First-principles data

N DB (two Si backbonds) + H near the Si4O5N2/Si(001) interface, 4.5 Å into the amorphous Si4O5N2 from interface 2; r²SCAN (remark: one site in one model; a lower structure may be missing; not checked against measurements); binding energy (positive if bound) relative to interstitial H 4.3 Å into the amorphous Si4O5N2 (Fermi level at the VBM of Si) 3.05 eV; binding energy (positive if bound) relative to interstitial H 4.3 Å into the amorphous Si4O5N2 (Fermi level at mid-gap of Si) 2.85 eV; binding energy (positive if bound) relative to interstitial H 4.3 Å into the amorphous Si4O5N2 (Fermi level at the CBM of Si) 2.09 eV